Simulation summary

a mean-field microkinetic model on rev-vdW-DF2 (worse than guessing on published processes) predicts that thermal ALD of Co on Co(0001) from Co(EtCp)2 and NH3 (doses: 10 Pa for 2 s then 100 Pa for 10 s, with 5 s purges) (remark: this model missed its lab check; the model has no sink for the precursor's carbon, so any that stays limits growth; saturation is unsure, as dense layers rebuild the surface; no growth of Co, with solid C favoured; that may be false, as this functional puts deposition too far uphill) has a net growth per cycle (GPC) of Co at 100 °C of 0.00 atoms/nm², a net growth per cycle (GPC) of Co at 200 °C of 0.00 atoms/nm² and a net growth per cycle (GPC) of Co at 300 °C of 0.10 atoms/nm².
a mean-field microkinetic model on rev-vdW-DF2 (worse than guessing on published processes) gives thermal ALD of CoSi2 on Si-terminated CoSi2(111) using Co(acac)3 followed by SiHCl3 and then H2 (doses: 10 Pa for 2 s then 100 Pa for 10 s then 100 Pa for 10 s, with 5 s purges, acac: acetylacetonate) (remark: this model missed its lab check; growth from the precursor alone may be false; the model has no sink for the precursor's carbon, so any that stays limits growth; some by-products' volatility is assumed; no growth of CoSi2, with solid SiO2 favoured; that may be false, as this functional puts deposition too far uphill; not yet steady) a net growth per cycle (GPC) of Co at 200 °C of 0.0069 atoms/nm² and a net growth per cycle (GPC) of Si at 200 °C of 0.018 atoms/nm².